Calculated properties

* beta-Ge3N4 (P63/m), (21-30) surface: r2SCAN surface formation energy 2.02 J/m^2